Computed values

At the transition-state theory on r2SCAN+rVV10 level, bis(acetylacetonato)dicarbonylruthenium adsorbed on a full inhibitor layer of bis(dimethylamino)dimethylsilane (bound by SiMe2(NMe2)2 + H* → SiC4H12N* + C2H7N; 2.1 per nm²), less one molecule per cell, on amorphous SiO₂ film surface with an areal OH density of 4.1/nm² (1.45 nm² cell, gas at 10 Pa) (remark: not checked against measurements; one patch of a glass that a learned potential made; the reference layer relaxed to a lower form; the slab has a lower form; with estimated vibrations) shows a log10 of the equilibrium fractional coverage by the intact molecule, ignoring reactions (250 °C) of -5.3.